{"compound": "amorphous In-Ga oxide (In:Ga = 2:1)", "system": "In atom (bonded to 6 O; to 7 O without the defect; 2.47 Å from the defect) at an O vacancy (charge +2; the missing O was bonded to 4 In; nearest metals In at 2.2 Å, In at 2.3 Å, In at 2.3 Å, In at 2.5 Å and In at 3.6 Å)", "method": "HSE06 on r2SCAN geometries", "remark": "such values missed their lab check, which had only other elements; a learned potential made the glass", "¹¹⁵In C_Q [MHz]": -168}
{"compound": "a-SiO2 (4.1 OH/nm²)", "system": "band of the umbrella of CH3 bonded to O (2 modes per cell) at the reacting site after the step O-H* + O-Hf(OMe)3* → (O)2Hf(OMe)2* + MeOH (earlier: Hf(OMe)4 monomer binds at O-H and loses OMe as MeOH), A_cell = 1.5 nm²", "method": "rev-vdW-DF2", "remark": "not checked against measurements; one small patch, and a learned potential made the glass; the product may have lower forms", "out-of-plane IR intensity per cell [km/mol]": 2.1}
{"compound": "amorphous Si3N4 surface terminated with 4.3 NH2 and 4.3 NH per nm²", "system": "etch step (*N)3Si(NH2) + HF(g) → (*N)2SiF(NH2) + *NH (HF breaking the Si-N back bond, with a neighbouring group of the surface as the proton's relay), scission of the 1.77 Å bond at the Si with starting Si-N bonds of 1.72, 1.75, 1.77 and 1.77 Å, in-plane cell area 1.16 nm²", "method": "r2SCAN+rVV10", "remark": "not checked against measurements; its edge-sharing tetrahedra may be unusually reactive; one patch of a glass that a learned potential made; one site of one small amorphous model; the surface is metastable, as it has a lower form", "product energy minus the sum of the isolated reactant energies [eV]": -1.22}
{"compound": "thermal atomic layer deposition of NiAl on the Al-terminated NiAl(100) surface from Ni(CH2CHCH2)Cp, followed by Al(CH3)2Cl and then H2", "system": "doses: 10 Pa for 2 s then 100 Pa for 10 s then 100 Pa for 10 s, with 5 s purges", "method": "a mean-field microkinetic model on rev-vdW-DF2 (worse than guessing on published processes)", "remark": "this model missed its lab check; growth from the precursor alone may be false; the precursor already loosens a ligand as it lands; the model has no sink for the precursor's carbon, so any that stays limits growth; saturation is unsure, as dense layers rebuild the surface; growth, with solid C favoured; the co-reactant alone keeps depositing its own metal; not yet steady", "net GPC (Al, 300 °C) [atoms/nm²]": 0.27, "net GPC (Ni, 300 °C) [atoms/nm²]": 0.25}
{"compound": "bare wurtzite ZnO(10-10)", "system": "ordered monolayer of the carboxylic acid C13H10O2 (R-COOH → RCOO* + H*, R = biphenyl-4-yl, H* on a surface anion)", "method": "BEEF-vdW on rev-vdW-DF2 geometries", "remark": "this kind of calculation missed its lab check", "optimal packing density among 2.39, 2.98 and 3.98 (lowest energy per molecule) [molecules/nm²]": 2.98}
{"compound": "dissociation of adsorbed HCOOH into adsorbed CHOH and O on Cl-precovered Rh(211) (5.6 Cl atoms per nm²)", "system": "lateral cell area: 1.07 nm²", "method": "r2SCAN+rVV10//rev-vdW-DF2", "remark": "the same calculation in rev-vdW-DF2 missed its lab check on clean surfaces' barriers; the barrier may be too high, as the path starts above the reactants' lowest state; the slab's lower magnetic state isn't used", "forward barrier E_a,fwd, referenced to the adsorbed reactant [eV]": 1.60, "activation barrier for the back reaction starting from separately adsorbed products [eV]": 1.00, "TS energy vs. gas-phase reactant [eV]": 0.85, "change in transition-state energy from the clean surface, with both energies relative to the gas [eV]": 1.11}
{"compound": "a single Al adatom at an A step (with a square microfacet), with Sb in every second site of its edge, of Al(111)", "method": "transition-state theory on PBEsol with r2SCAN+rVV10's prefactor", "remark": "the same calculation in r2SCAN+rVV10 missed its lab check on barriers; the adatom is metastable, as it's lower once it enters or rearranges the surface; the added element's arrangement is assumed", "hopping rate per path along the step edge, at its foot, at 25 °C [s⁻¹]": 3.1e+08, "hopping rate per path along the step edge, at its foot, at 100 °C [s⁻¹]": 2e+09, "hopping rate per path along the step edge, at its foot, at 250 °C [s⁻¹]": 1.7e+10, "hopping rate per path along the step edge, at its foot, at 400 °C [s⁻¹]": 5.7e+10}
{"compound": "Pb2ZrTiO6 (lead zirconate titanate 50/50)", "space_group": "R3m, no. 160", "system": "platinum in an interstitial position (Pt_i), dopant-favourable growth limit, μ_Pt − μ_Pt(elemental) = 0 eV", "method": "r2SCAN with HSE06 band edges", "remark": "a lower state may be missing; not checked against measurements", "formation energy (charge +4, Fermi level at VBM) [eV]": -3.50, "formation energy (charge +3, Fermi level at VBM) [eV]": -2.38, "formation energy (charge +2, Fermi level at VBM) [eV]": -1.24, "formation energy for E_F in the middle of the band gap [eV]": 2.64}
{"compound": "Ga7AlAs8", "space_group": "F-43m", "system": "Ni on Ga's site, an ordered alloy, on the 4a site with 4 As neighbours at a mean 2.46 Å", "method": "HSE06 hybrid DFT", "Ni–As nearest-neighbour bond length for charge 0 [Å]": 2.37, "nickel displacement from the lattice site in the 0 charge state [Å]": 0.07, "Ni–As nearest-neighbour bond length for charge -1 [Å]": 2.40, "nickel displacement from the lattice site in the -1 charge state [Å]": 0.08, "Ni–As nearest-neighbour bond length for charge -2 [Å]": 2.33, "nickel displacement from the lattice site in the -2 charge state [Å]": 0.08}
{"compound": "Si (elemental silicon)", "system": "pair made of sodium in an interstitial position and a substitutional platinum atom (Na_i–Pt_Si), charge +1, atom: Si with 3 Si at 2.30 to 2.51 Å, 1 Pt at 2.39 Å and 1 Na at 2.58 Å, 2.4 Å from the defect", "method": "r2SCAN ΔSCF", "remark": "such values missed their lab check; the ground state's spin is unsure; one k-point can split like atoms by about 0.3 eV; the frozen core may make Si's shifts 10 to 20% too large", "Si 2p BE shift due to initial-state effects, relative to the perfect lattice [eV]": 0.66}
{"compound": "C (carbon)", "space_group": "Fd-3m, no. 227", "system": "pair made of a substitutional oxygen atom and a substitutional boron atom (OC–BC), charge -2, spin 1/2, about C1 symmetry, nucleus: C with 3 C at 1.45 to 1.47 Å, 2.95 Å from the atom with the most spin", "method": "r2SCAN on HSE06 geometries", "integrated spin magnetization in the atom's Voronoi volume [electrons]": 0.117}
{"compound": "alpha-dibismuth tritelluride", "system": "substitutional oxygen impurity at the tellurium site (OTe), using pure-element chemical potentials, for the 6c site with 3 Bi and 2 Te contacts averaging 3.36 Å", "method": "HSE06 hybrid DFT", "remark": "not checked against measurements", "formation energy for E_F in the middle of the band gap [eV]": -0.31, "lowest-formation-energy charge state at midgap [e]": 0.00, "formation energy (charge +2, Fermi level at VBM) [eV]": -0.31, "formation energy (charge 0, Fermi level at VBM) [eV]": -0.31}
{"compound": "surface formed by adsorbing HBr on bare GaN(10-10) at an areal density of 1.0 nm⁻²", "system": "A = 0.99 nm² per surface cell", "method": "r2SCAN+rVV10", "remark": "from a provisional projection", "mean ICOHP for Br-Ga pairs where the added Br binds to 1 Ga [eV]": -6.51, "mean Br-Ga bond order (ICOBI) for added Br bonded to 1 Ga": 0.90}
{"compound": "the reaction Ru(chd)(CO)3* → Ru(CO)3* + chd* on Al-terminated RuAl(100) precovered with 6.2 CH3 per nm²", "system": "1.61 nm² cell, chd: 1,3-cyclohexadiene", "method": "RPBE//rev-vdW-DF2", "remark": "the clean surface's value is doubtful; DFT didn't follow the whole path; it binds differently on the clean surface", "change in transition-state energy from the clean surface, with both energies relative to the gas [eV]": 1.90}
{"compound": "amorphous In-Zn oxide (In:Zn = 1:1)", "system": "Zn atom (bonded to 4 O at 1.91 to 2.05 Å), defect-free, quenched sample 7", "method": "LAK on r2SCAN geometries", "remark": "such values missed their lab check; a learned potential made the glass", "⁶⁷Zn quadrupole coupling C_Q (eQV_zz/h) [MHz]": 26.7}
{"compound": "V_O close to the interface in SiO2/Si(001) model 2", "system": "1.4 Å into the Si from interface 1, total charge 0, reaction: Si-Si + HCl → Si-Cl + H-Si", "method": "RPBE + transition-state theory with a kT/h prefactor", "remark": "one path at one site in one model; may include a change elsewhere in the stack; not checked against measurements", "log10 of the ZPE-corrected forward rate constant in s⁻¹ at 125 °C": -4.8, "log10 of the ZPE-corrected forward rate constant in s⁻¹ at 400 °C": 2.6, "log10(k_reverse [s⁻¹]) at 125 °C, incl. ZPE": -2.2, "log10(k_reverse [s⁻¹]) at 400 °C, incl. ZPE": 4.2}